First-principles data

At the r2SCAN+rVV10 level, trigonal Y3Ca2Te4F2 [P-3m1, No. 164] shows a ΔE_f of -2.29 eV/atom.
According to r2SCAN+rVV10, BaGa2Te4 [P4/nbm] has a shear modulus of 15 GPa and an elastic modulus of 38 GPa.
According to phonons at Γ and the response to a field (r2SCAN+rVV10), rhombohedral CdGe6Te7 [R3, No. 146] (temperature: 600, carriers: holes, doping: 19) has a relative permittivity ε_r (static, AMSET input) of 88.2 and an effective phonon energy for polar optical scattering of 17 meV.
According to r2SCAN with the gap of HSE06, with independent particles, rhombohedral NbNS [R-3m, No. 166] has a maximum principal index of refraction at λ = 1550 nm of 3.71.
At the isotropic Eliashberg theory in r2SCAN level, orthorhombic TaHfN2 [Pbcm, No. 57] shows an isotropic Migdal–Eliashberg critical temperature of 1.0 K.
According to r2SCAN+rVV10, orthorhombic Ge2Te [Cmcm, No. 63] has a compression modulus of 36 GPa.
At the a learned potential, in random cells that it relaxed and DFT didn't level, orthorhombic Sn4O7F [Imm2, No. 44] (pair: F O) shows an ordering energy ΔE_ord from a machine-learned interatomic potential, in cells optimised with that potential and not with DFT of -15 meV atom⁻¹.
At the a switching path (energies and Berry phases in r2SCAN+U) level, Bi2MoO6 [Pca21] shows an intrinsic coercive field of 12.0 MV/cm.
According to Boltzmann equation in PET-MAD, on a structure that the potential relaxed and DFT didn't, Y2TeSe2 [Immm] (temperature: 300) has a wave-like tunneling fraction of κ_L at 300 K from the Boltzmann transport equation with a machine learning potential of 3.35 %, a Γ_4ph/Γ_total of heat-carrying modes (300 K, BTE, ML potential) of 17.2 %, a cutoff MFP giving half of the total lattice thermal conductivity at 300 K by the BTE with a machine-learned force field of 18.2 nm, a BTE-calculated a-axis lattice thermal conductivity κ_L at T = 300 K using a machine learning potential (MLP) of 4.25 W/m·K, a bb component of the lattice thermal conductivity tensor at 300 K (BTE with MLIP force constants) of 4.56 W/m·K and a κ_ph ∥ c (300 K, BTE, ML potential) of 2.21 W/m·K.
According to r2SCAN+rVV10, Ir4GaGe3 [R3] has a ΔE_f of -0.21 eV/atom.
At the r2SCAN level, hexagonal GaZn3Mg6 [P63mc, No. 186] shows a shear modulus of 29 GPa and an elastic modulus of 74 GPa.
At the r2SCAN, with HSE06's ε∞ level, monoclinic IrY2O6 [P21/c, No. 14] shows a frequency of the highest optical mode at the Γ point (LO–TO splitting included) of 733 cm⁻¹ and a zero-frequency birefringence of 0.37.
At the r2SCAN level, trigonal Cu2LaBS4 [P3121, No. 152] (temperature: 300) shows a lattice contribution to the c-axis thermal conductivity at 300 K from Boltzmann transport theory at the r2SCAN level of 3.30 W/m·K.
At the r2SCAN+U level, GeVO3 [R-3] shows a compression modulus of 204 GPa.
At the HSE06 level, monoclinic Ga3ScHO5 [C2/m, No. 12] (temperature: 300) shows a κ_L along c at 300 K (HSE06, phonon BTE) of 8.10 W/m·K.
At the Boltzmann equation in r2SCAN level, tetragonal Al2ZnSiN4 [I-42m, No. 121] (temperature: 300, grain: 20) shows a Tr(κ_L)/3 at 300 K from DFT (r2SCAN) and the Boltzmann transport equation of 70.69 W/m·K, a worst-direction phonon thermal conductivity k_ph at 300 K (Boltzmann transport, r2SCAN) of 69.83 W/m·K, a ratio of largest to smallest principal lattice thermal conductivity at 300 K from the phonon Boltzmann equation at the r²SCAN level of 1.04, a mean relative phonon linewidth at 300 K (BTE, r2SCAN) of 0.41 %, a coherence fraction κ_C/(κ_P + κ_C) at 300 K from r2SCAN BTE calculations of 0.24 % and an average lattice thermal conductivity at 300 K for a grain size of 20 nm (r2SCAN) of 11.3 W/m·K.
According to r2SCAN, triclinic NbTa2MnS6 [P-1, No. 2] has a compression modulus of 66 GPa.
According to r2SCAN, orthorhombic Fe3O5 [Cmcm, No. 63] has a volume per atom of 11.0 Å3/atom.
According to r2SCAN, tetragonal pentatitanium trisilicide (Ti5Si3) [I4/mcm, No. 140] has a density of 4.43 g/cm^3, a cohesive energy E_c of 5.45 eV/atom and a N(E_F) of 0.581 per eV per atom. Experimentally, Ti5Si3 (P63/mcm) has a density of 4.32 g/cm³ (pycnometry).
At the r2SCAN+U level, tetragonal NiCsO2 [I-42d, No. 122] shows a density of 5.27 g/cm^3 and a decomposition energy (negative if stable) of 79 meV atom⁻¹.
At the Boltzmann equation in r2SCAN level, orthorhombic Pt3Rb4S5 [Fmmm, No. 69] (temperature: 600) shows a Tr(κ_L)/3 at 600 K from DFT (r2SCAN) and the Boltzmann transport equation of 0.62 W/m·K, a worst-direction phonon thermal conductivity k_ph at 600 K (Boltzmann transport, r2SCAN) of 0.33 W/m·K, a ratio of largest to smallest principal lattice thermal conductivity at 600 K from the phonon Boltzmann equation at the r²SCAN level of 3.06, a mean relative phonon linewidth at 600 K (BTE, r2SCAN) of 6.83 % and a coherence fraction κ_C/(κ_P + κ_C) at 600 K from r2SCAN BTE calculations of 40.63 %.
According to r2SCAN, SrCaZn2O4 [P21/c] has a volume per atom of 12.9 Å3/atom.
At the DD-r2SCANH level, trigonal AlMgLiF6 [P-31c, No. 163] shows a bandgap difference (lowest direct − fundamental, DD-r2SCANH) of 0.00 eV.
According to HSE06, on the structure from r2SCANh, of the electrons alone, at long wavelengths, rhombohedral Ti2PbBaO6 [R3m, No. 160] has a n (HSE06) of 2.343 and a HSE06 birefringence of 0.136.
At the r2SCAN level, monoclinic Ti5ZrC3 [C2/m, No. 12] shows a shear modulus of 106 GPa and an elastic modulus of 267 GPa.
At the Meep, on r2SCAN level, tetragonal Ga3Co4Ta [P4/mmm, No. 123] shows a dense-line contrast of the mask of 94.8 % and a two-pitch best-focus delta of the mask of 6.4 nm.
At the r2SCAN+rVV10 level, rhombohedral NbTiCa2O6 [R-3, No. 148] shows a ΔE_f of -3.31 eV/atom.
At the r2SCAN level, monoclinic WHfAl6La4Sr4O24 [C2/m, No. 12] shows a density of 6.56 g/cm^3, a decomposition energy (negative if stable) of 37 meV atom⁻¹ and a cohesive energy E_c of 6.58 eV/atom.
At the derived from AMSET without the carriers' screening of phonons (r2SCAN's bands fitted to HSE06's, with spin-orbit coupling), and from the phonons' Boltzmann equation (r2SCAN) level, tetragonal Al2HgGeSb4 [I-42m, No. 121] (temperature: 300) shows a maximum n-type thermoelectric figure of merit at 600 K (κ_L scaled from 300 K) of 0.88.
At the PBEsol level, orthorhombic Pd8Ge [Cmmm, No. 65] (compare: mixture) shows a PBEsol equilibrium volume of 15.05 Å3/atom and an E_form at the PBEsol level of -0.186 eV/atom.
According to r2SCAN+rVV10, triclinic As2O2Se [P1, No. 1] has a compression modulus of 18 GPa.
According to r2SCAN+rVV10, the (211) surface of Cu2HgSnTe4 [I-4] has an E_surf of 0.48 J/m2.